{"formula": "orthorhombic RbNiF4", "sg": "Pmma", "xc": "r2SCAN+U", "total magnetic moment per atom [μB/atom]": 0.00}
{"formula": "monoclinic KSbP2S6", "sg": "P21", "xc": "r2SCAN+rVV10", "crystal density [g cm⁻³]": 2.82, "signed distance to the hull of all other phases (positive above) [meV atom⁻¹]": -37, "energy of cohesion [eV atom⁻¹]": 3.51}
{"formula": "tetragonal Ta2OsIrGe2", "sg": "P-4m2", "xc": "DFT-PBE", "total magnetic moment per atom [μB/atom]": 0.00}
{"formula": "cubic Ba3Ir4Cd4", "sg": "I-43m", "xc": "DFT (r2SCAN)", "volume [Å3/atom]": 25.9}
{"formula": "B3 BeSe", "xc": "r2SCAN+rVV10", "bulk modulus [GPa]": 81, "shear modulus μ [GPa]": 57, "E [GPa]": 139, "experiment": "bulk modulus = 92.2 GPa"}
{"formula": "Mg2GeSiO6", "sg": "R3", "xc": "DFT (r2SCAN)", "heat of formation [eV atom⁻¹]": -2.65}
{"formula": "orthorhombic RbNaSe", "sg": "Pnma", "xc": "r2SCAN+rVV10", "heat of formation [eV atom⁻¹]": -1.30}
{"formula": "orthorhombic CsInBr2", "sg": "Amm2", "xc": "DFT (r2SCAN)", "crystal density [g cm⁻³]": 4.43, "signed distance to the hull of all other phases (positive above) [meV atom⁻¹]": 44, "energy of cohesion [eV atom⁻¹]": 2.80}
{"formula": "BaBeAsH", "sg": "P3m1", "xc": "DFT (r2SCAN)", "heat of formation [eV atom⁻¹]": -0.83}
{"formula": "fresnoite (Ba2TiSi2O8)", "xc": "DFT (r2SCAN)", "total magnetic moment per atom [μB/atom]": 0.00}
{"formula": "cubic Ca3AsN", "sg": "Pm-3m", "xc": "hybrid DFT (HSE06)", "computed Eg^dir [eV]": 1.49}
{"formula": "NiSO4·4H2O", "sg": "P1", "xc": "r2SCAN+rVV10", "crystal density [g cm⁻³]": 2.67, "signed distance to the hull of all other phases (positive above) [meV atom⁻¹]": 17, "energy of cohesion [eV atom⁻¹]": 3.95}
{"formula": "cubic ScFeCo4", "sg": "F-43m", "xc": "DFT (r2SCAN)", "volume [Å3/atom]": 12.6}
{"formula": "Ba2CdP2", "sg": "Cmc21", "xc": "hybrid DFT (HSE06)", "computed E_gap [eV]": 1.37}
{"formula": "EuAuSi", "sg": "Imm2", "xc": "DFT (r2SCAN)", "heat of formation [eV atom⁻¹]": -0.76}
{"formula": "trigonal CaMg2Bi2", "sg": "P-3m1", "xc": "HSE06+D3", "computed Eg^dir [eV]": 1.37, "crystal density [g cm⁻³]": 5.98, "experiment": "density = 5.8 g/cm³ (Al2CaSi2 type, direct density measurement)"}
{"formula": "rhombohedral Bi2SnSe4", "sg": "R-3m", "xc": "r2SCAN+rVV10", "volume [Å3/atom]": 28.4}
{"formula": "orthorhombic RbCo2F6", "sg": "Imma", "xc": "r2SCAN+U", "volume [Å3/atom]": 15.0}
{"formula": "LiCoFe4O8", "sg": "F-43m", "xc": "r2SCAN+U", "total magnetic moment per atom [μB/atom]": 1.14}
{"formula": "TaRh6B3", "sg": "P63mc", "xc": "DFT (r2SCAN)", "total magnetic moment per atom [μB/atom]": 0.00}
{"formula": "orthorhombic Sr2NbN3", "sg": "Cmc21", "xc": "DFT (r2SCAN)", "crystal density [g cm⁻³]": 4.57, "signed distance to the hull of all other phases (positive above) [meV atom⁻¹]": -200, "energy of cohesion [eV atom⁻¹]": 5.35}
{"formula": "Ni2Ta6C3S6", "sg": "R-3m", "xc": "r2SCAN+rVV10", "volume [Å3/atom]": 14.4}
{"formula": "monoclinic Cs3LuBr6", "sg": "P21/c", "xc": "r2SCAN+rVV10", "volume [Å3/atom]": 41.4}
{"formula": "rhombohedral K2Lu2MnO5", "sg": "R3m", "xc": "DFT (r2SCAN)", "largest local moment [Bohr magnetons]": 3.92, "saturation magnetic polarisation Js [T]": 0.00, "energy advantage of parallel spin alignment over the best alternative arrangement [meV per magnetic atom]": -182}
{"formula": "triclinic CoHfF6", "sg": "P-1", "xc": "r2SCAN+U", "largest local moment [Bohr magnetons]": 2.65, "saturation magnetic polarisation Js [T]": 0.00, "energy advantage of parallel spin alignment over the best alternative arrangement [meV per magnetic atom]": -1}
{"formula": "BaGe(BO3)2", "sg": "R-3", "xc": "DFT-PBE", "crystal density [g cm⁻³]": 4.49, "signed distance to the hull of all other phases (positive above) [meV atom⁻¹]": 37, "energy of cohesion [eV atom⁻¹]": 6.04}
{"formula": "tetragonal LaPt3P", "sg": "P4/nmm", "xc": "DFT (r2SCAN)", "bulk modulus B0 [GPa]": 163}
{"formula": "orthorhombic V3CoB2", "sg": "Amm2", "xc": "DFT (r2SCAN)", "volume [Å3/atom]": 10.0}
{"formula": "trigonal Cs3V2Cl9", "sg": "P-3m1", "xc": "r2SCAN+rVV10", "volume [Å3/atom]": 27.4}
{"formula": "tetragonal BaFeNiAs2", "sg": "I-4m2", "xc": "DFT-PBE", "total magnetic moment per atom [μB/atom]": 0.00}
{"formula": "Pb6Te5I2", "sg": "P1", "xc": "DFT-PBEsol", "computed Eg^dir [eV]": 0.98}
{"formula": "trigonal Li2SnF6", "sg": "P-31m", "xc": "r2SCAN+rVV10", "shear modulus μ [GPa]": 45, "E [GPa]": 111}